Calculated properties

pair of neutral Ne and Te atoms in vacuum, head-on approach along the lowest potential curve found, at the stated c.m. energy by scalar-relativistic r2SCAN (remark: not checked against measurements) => minimum interatomic separation R_min in a collision at 1 eV 2.257 Å, minimum interatomic separation R_min in a collision at 3 eV 1.877 Å, minimum interatomic separation R_min in a collision at 10 eV 1.497 Å, minimum interatomic separation R_min in a collision at 30 eV 1.235 Å, minimum interatomic separation R_min in a collision at 100 eV 0.976 Å, minimum interatomic separation R_min in a collision at 300 eV 0.739 Å
tBuOH adsorbed on bare NiSi(010), in the setting Pnma, whose b is the shortest axis, molecular adsorbate, areal density 0.89 nm⁻² by r2SCAN+rVV10 (remark: the thin slab distorts; the surface is metastable, as it has a lower form) => length of the shortest adsorbate-to-surface O-Si bond 1.83 Å, largest-magnitude change in C-O bond length on adsorption (signed) 0.077 Å, largest-magnitude change in O-H bond length on adsorption (signed) 0.041 Å, largest-magnitude change in C-C bond length on adsorption (signed) -0.012 Å
gas-phase reaction Al(C2H5)2Cl → AlH(C2H5)Cl + C2H4 by PBE0-D3(BJ) (remark: the same calculation in ωB97M-V missed its lab check) => reaction enthalpy at 298 K 138.9 kJ/mol, entropy change on reaction at a temperature of 298 K and a pressure of 1 bar 151 J/(mol K)
hcp Ru(10-10) roughened by 0.75 monolayer of its own atoms on random lattice sites, mean of 2 samples, cut with its top layer 0.78 Å above the next, 92 Å² surface cell by r2SCAN + Boltzmann transport (remark: this method missed its lab check) => degree of diffuse electron scattering, 1 - p (0 when purely specular) 0.812, direction-averaged (ρ − ρ_bulk)·d per surface of a thick film 5.49 μΩ cm nm, surface-scattering contribution to the resistivity–thickness product per surface, thick-film limit, current along [1-210] 7.50 μΩ cm nm, surface-scattering contribution to the resistivity–thickness product per surface, thick-film limit, current along [0001] 3.49 μΩ cm nm
monoclinic HfO2(-111) hydroxylated to 2.3 bridged and 2.3 terminal OH groups/nm², Si atom (bonded to 4 F, and to 2 O of the surface) of intact adsorbed SiF4, at a coverage of 0.76/nm² by HSE06 ΔSCF on r2SCAN+rVV10 geometries (remark: not checked against measurements) => Si 2p3/2 core-level shift with respect to Si bound to 4 F atoms in gaseous SiF4 -3.47 eV
one excess H2O in molecular or dissociated (2 OH) form in a-InGaZnO (In/Ga/Zn = 10/1/1), at a site beside a void where it rests at charge 0 as two hydroxyls, with O bonded to In at 2.12 Å, In at 2.29 Å, In at 2.30 Å, and O bonded to In at 2.09 Å, In at 2.14 Å, Fermi level at the conduction band minimum, against water vapour by HSE06 (relaxed in HSE06) (remark: a learned potential made the glass; not checked against measurements, and a related check on crystals missed; without dispersion; one site in one model) => formation energy in charge state 0 -0.98 eV
monoclinic ZrO2 (space group P21/c), As on O's site, on the 4e site with 3 Zr + 1 O neighbours at a mean 2.21 Å, in the growth that favours it most, with chemical potentials relative to the elements of -0.21 eV for As and -4.39 eV for O by r2SCAN with HSE06 band edges (remark: not checked against measurements) => energy of formation for net charge +3 with the electron chemical potential at the VBM -4.30 eV, energy of formation for net charge +2 with the electron chemical potential at the VBM -1.52 eV, energy of formation for net charge +1 with the electron chemical potential at the VBM 1.06 eV, energy of formation for net charge 0 with the electron chemical potential at the VBM 4.55 eV, energy of formation for net charge -1 with the electron chemical potential at the VBM 7.89 eV, midgap formation energy 3.51 eV
gas-phase reaction Rh(iPr-amd)(chd) → Rh(iPr-amd) + chd, chd: 1,3-cyclohexadiene, iPr-amd: N,N'-diisopropylacetamidinato by a collision-limit estimate on r2SCAN-D4//PBE0-D3(BJ) (remark: not checked against measurements; a ground state's spin is unsure) => common logarithm of an upper bound on the high-pressure-limit rate constant in s⁻¹ at 200 °C -16.9, common logarithm of an upper bound on the high-pressure-limit rate constant in s⁻¹ at 300 °C -10.4, common logarithm of an upper bound on the high-pressure-limit rate constant in s⁻¹ at 400 °C -5.8
pseudomorphic Pt on Ag(110) by r2SCAN+rVV10 => lattice mismatch strain with respect to the film's own fcc (110) (positive for a film in tension) 3.9 %
amorphous SiO_x network with stoichiometry x = 1.5 (represented by Si44O66), reaction Si-Si + HF → Si-F + H-Si of one molecule with one Si-Si bond, one typical site, d(Si–Si) = 2.32 Å, attacked Si bound to 3 O + 1 Si, leaving Si to 2 O + 2 Si, ∠(attacked–leaving–neighbor) = 97°, 109°, 130° by transition-state theory on r2SCAN+rVV10 (remark: not checked against measurements; the glass is a bond-switching model; other bonds change too; the highest of 2 saddles; leaves out any barrier to the bond's final parting; a higher saddle may lie on the way; no tunnelling or back reaction) => log10 prefactor (s⁻¹, incl. ZPE term, 25 °C) 15.1, log10 of the reaction rate constant k in s⁻¹ at 400 °C, starting from the molecular precursor state beside the bond 4.1, log10 of the rate in s⁻¹, normalized per bond, at the equilibrium gas loading for 1 bar and 400 °C -3.0, log10 prefactor (s⁻¹, incl. ZPE term, 400 °C) 14.2, log10 of the reaction rate constant k in s⁻¹ at 900 °C, starting from the molecular precursor state beside the bond 8.2, log10 of the rate in s⁻¹, normalized per bond, at the equilibrium gas loading for 1 bar and 900 °C 0.9
a-SiO2 (4.1 OH/nm²), reaction O-H* + Ru(EtCp)(dmpd) → O-Ru(EtCp)* + Hdmpd (Ru(EtCp)(dmpd) = (2,4-dimethylpentadienyl)(ethylcyclopentadienyl)ruthenium) at a full inhibitor layer of (dimethylamino)trimethylsilane (bound by SiMe3(NMe2) + H* → SiC3H9* + C2H7N; 2.8 per nm²), less one molecule per cell,, cell footprint 1.45 nm², gas pressure set to 10 Pa by transition-state theory on HSE06-D3(BJ)//r2SCAN+rVV10 (remark: not checked against measurements; from a constrained structure, not a true saddle; one patch of a glass that a learned potential made; the slab has a lower form; the top may be a constrained point on the way into the layer; with estimated vibrations) => log10 of the net turnover frequency in s⁻¹ at 150 °C, neglecting competing reactions -15.8, log10 of the net turnover frequency in s⁻¹ at 250 °C, neglecting competing reactions -13.1, log10 of the net turnover frequency in s⁻¹ at 350 °C, neglecting competing reactions -11.2
the aqueous cleavage of the Si-Si bond of SiH(OH)2-SiH3 (a cluster model of silicon) by OH⁻, 3 further explicit waters, etchant at 1 mol/L, associative path by r2SCAN-D4/SMD//B3LYP-D4 (remark: this method missed its lab check) => relative free energy of the product complex (PC) at 25 °C, with the sum of the isolated reactants set to zero -123.8 kJ/mol
pair of neutral As and Pd atoms in vacuum, lowest-lying state found, measured from the free-atom dissociation limit by scalar-relativistic Hartree-Fock (remark: not checked against measurements) => pair potential V(r) at r = 2.2 Å -0.141 eV
AlN(10-10), with one NH2 on each top Al and one H on each top N, band of the N-H stretch of NH bonded to Al and Hf (one mode per cell) at the reacting site after the step N-H* + Hf(NMe2)4 → N-Hf(NMe2)3* + HNMe2, 0.9 nm² cell by r2SCAN+rVV10 (remark: noisy force constants; the product may have lower forms) => harmonic vibrational frequency 3401 cm⁻¹, fundamental frequency in the Morse oscillator model 3241 cm⁻¹, harmonic wavenumber with deuterium substituted for hydrogen 2481 cm⁻¹
NH2(ads) on CoSi2(110), mixed Co–Si termination, slab cell with a surface area of 1.21 nm² by optB88-vdW//rev-vdW-DF2 (remark: not checked against measurements) => average formation energy per adsorbed species at 0.8 per square nanometre, relative to NH3 and H2 in the gas phase -1.06 eV, average formation energy per adsorbed species at 3.3 per square nanometre, relative to NH3 and H2 in the gas phase -0.93 eV, average formation energy per adsorbed species at 4.9 per square nanometre, relative to NH3 and H2 in the gas phase -0.89 eV, average formation energy per adsorbed species at 6.6 per square nanometre, relative to NH3 and H2 in the gas phase -0.76 eV, average formation energy per adsorbed species at 8.2 per square nanometre, relative to NH3 and H2 in the gas phase -0.66 eV, average formation energy per adsorbed species at 9.9 per square nanometre, relative to NH3 and H2 in the gas phase -0.56 eV
4H-SiC, O dopant on a C site, at the k site of the C sublattice, magnetization 1 μB (charge state +1) and 0 μB (charge state 0), metastable geometry in charge state +1 by DD-r2SCAN (remark: such values missed their lab check) => relaxation energy in charge state +1, from the equilibrium geometry of charge state 0 1.50 eV, Huang–Rhys factor for lattice relaxation after the charge-state change 0 → +1, evaluated in charge state +1 38, accepting-mode phonon energy ħΩ for charge state +1, along the +1/0 configuration coordinate 37 meV, relaxation energy in charge state 0, from the equilibrium geometry of charge state +1 0.52 eV, Huang–Rhys factor for lattice relaxation after the charge-state change +1 → 0, evaluated in charge state 0 13, accepting-mode phonon energy ħΩ for charge state 0, along the +1/0 configuration coordinate 34 meV
H-covered Si(001)-2×1, with one P atom just under the site, reaction Si3H8(g) + H* → SiH3* + Si2H6(g) (exchange with a surface group; the molecule's Si atom gives one of its own H atoms to the leaving group, and takes the surface's) at a surface Si atom, 2.36 nm² cell by r2SCAN+rVV10 (remark: other bonds change too) => change in zero-point energy from the separated reactants to the separated products 0.00 eV
Σ11 (113)[1-10] symmetric tilt grain boundary in L12 Al3Sc by LAK + Landauer transport (remark: the same calculation in r2SCAN missed its lab check on pure metals' clean boundaries) => areal resistance 1.78 fΩ m², 1 − T̄ (T̄ = mean electron transmission probability) 50.3 %, Landauer conductance divided by cross-sectional area 0.2831 ×10¹⁵ S/m²
normal Si-Si bond near the interface between Si(001) and SiO2, 0.2 Å into the amorphous SiO2 from interface 2, total charge 0, reaction: Si-Si + HCl → Si-Cl + H-Si by RPBE (remark: one path at one site in one model; an end point may not be fully relaxed; not checked against measurements) => IS energy referenced to the separated reactants, neutral site and gas-phase HCl 0.97 eV
hydroxylated anatase TiO2(001), with 4.7 terminal OH per nm², Ti atom (in C4H12N2Ti; bonded to 2 N, and to 3 O of the surface) of the adsorbed product of the step O-H* + O-Ti(NMe2)3* → (O)2Ti(NMe2)2* + HNMe2 (earlier: Ti(NMe2)4 binds at O-H and loses NMe2 as HNMe2), coverage 0.78 per nm² by r2SCAN+rVV10 (remark: the real surface's full reconstruction is left out; the product may have lower forms) => shortest Ti–N bond length 1.92 Å, max. Ti-N bond distance 2.03 Å, shortest adsorbate–surface Ti–O distance 1.88 Å, longest adsorbate–surface Ti–O bond 2.07 Å, z − z(top heavy atom of the adsorbate-free surface) 0.3 Å
amorphous indium zinc oxide with an atomic In:Zn ratio of 5:1, O atom (bonded to 4 In; 3.84 Å from the defect) at an O vacancy holding one H (charge +1; as H on metal; the missing O was bonded to 4 In; nearest metals In at 2.2 Å, In at 2.3 Å, In at 2.5 Å, In at 2.7 Å and Zn at 2.9 Å) by LAK on r2SCAN geometries (remark: such values missed their lab check; a learned potential made the glass) => oxygen-17 quadrupolar coupling C_Q 2.10 MHz
CH3I adspecies on the Si termination of NbSi2(10-12) by rev-vdW-DF2 (remark: this method missed its lab check on binding energies) => harmonic-oscillator adsorption free energy at 10 Pa, 200 °C 0.44 eV, harmonic-oscillator adsorption free energy at 10 Pa, 300 °C 0.66 eV, harmonic-oscillator adsorption free energy at 10 Pa, 400 °C 0.88 eV
the aqueous cleavage of the Si-O bond of Si(OH)-O at a corner of the prism Si6O9, on the edge between its two triangles, whose other corners bear H (a cluster model of SiO2) by water, 3 further explicit waters, in pure water, associative path by r2SCAN-D4/SMD//B3LYP-D4 (remark: this method missed its lab check; in ωB97M-V/SMD it lies below a neighboring minimum, so is no barrier from that side) => ΔG(TS2, 2 H transfers) vs. separated reactants at 25 °C 59.6 kJ/mol
the gas-phase reaction [LuH3]2 → 2 LuH3 by a collision-limit estimate on ωB97M-V//PBE0-D3(BJ) (remark: not checked against measurements) => common logarithm of an upper bound on the high-pressure-limit rate constant in s⁻¹ at 200 °C -7.7, common logarithm of an upper bound on the high-pressure-limit rate constant in s⁻¹ at 300 °C -3.0, common logarithm of an upper bound on the high-pressure-limit rate constant in s⁻¹ at 400 °C 0.3
surface step AlI2* + NiCl2* → AlClI2* + NiCl* on the Al/Ni-terminated (110) face of NiAl by r2SCAN+rVV10//rev-vdW-DF2 (remark: this method puts whole depositions too far uphill; a pose with a barely broken bond is lower) => Δ_rE for separately adsorbed species -0.06 eV
B4 ZnO, oxygen–zinc divacancy, ground-state structure at each charge state q by HSEsol (remark: not checked against measurements) => charge-state transition level (0/+) referenced to the VBM 0.38 eV, pressure coefficient of the energy separation from the VBM up to the (+1/0) level -14 meV/GPa, pressure coefficient of the (+1/0) transition level relative to the conduction band, as depth below the CBM 29 meV/GPa
gas-phase dissociative ionization e⁻ + SnH2Et2 → SnHEt2 + H⁺ + 2 e⁻ by ωB97M-V//ωB97X-D3(BJ) (remark: not checked against measurements) => thermodynamic threshold (T = 0 K) 16.67 eV
Mg2Ir5SiB2 (space group P4/mbm), r2SCAN structure by r2SCAN with spin–orbit coupling + Boltzmann transport with a constant relaxation time (remark: the same calculation in r2SCAN missed its lab check on Hall coefficients for a constant mean free path; the mean Hall coefficient's sign depends on the scattering that is assumed; so anisotropic that a polycrystal's value can lie far from the mean) => ordinary low-field Hall coefficient R_H for B ∥ a at 295 K (negative for electrons) 3.46 ×10⁻¹⁰ m³/C, R_H (ordinary, B → 0, B ∥ c, T = 295 K, negative if electron-like) 9.82 ×10⁻¹⁰ m³/C, orientationally averaged weak-field ordinary Hall coefficient at 295 K 5.58 ×10⁻¹⁰ m³/C
clean (100) surface of TiN, WCl5 adsorbed on a full inhibitor layer of acetylacetone (enol) (bound by Hacac → C5H7O2* + ½ H2; 3.4 per nm²), cell footprint 1.78 nm², gas pressure set to 10 Pa by transition-state theory on rev-vdW-DF2//r2SCAN+rVV10 (remark: not checked against measurements; each molecule is taken to wait as the bound ion; the adsorbed precursor is ionized, so this holds only at about one per cell; with estimated vibrations) => base-10 logarithm of the equilibrium fractional coverage of the intact adsorbate at 400 °C, without reactions -3.5
layered hexagonal AlN alloyed with Sc (8.33% of the cation sublattice), flat layers imposed, epitaxially strained to the (0001) plane of the wurtzite phase at +3% biaxial strain, single Al44Sc4N48 SQS by HSE06 on r2SCAN+rVV10 geometries (remark: not checked against measurements) => valence band offset (this phase's VBM minus the wurtzite film's, aligned on the anions) 1.04 eV, conduction-band minimum (CBM) position vs. that of the WZ film, with energies lined up at the anions 0.15 eV
CHCHCHCCHCO* + O* → CCHCHCCHCO* + OH* step on the (111) surface of Ir by RPBE//rev-vdW-DF2 (remark: not checked against measurements) => Δ_rE for separately adsorbed species 0.06 eV
pair of neutral Be and Bi atoms in vacuum, projectile: Be, target: Bi at rest, energy: lab frame, scattering: classical, potential: repulsive part, state: lowest found by scalar-relativistic r2SCAN (remark: not checked against measurements) => nuclear stopping cross section at 104 eV 23.2 eV Å², nuclear stopping cross section at 313 eV 38.5 eV Å², nuclear stopping cross section at 1043 eV 58.9 eV Å², nuclear stopping cross section at 3129 eV 76.7 eV Å²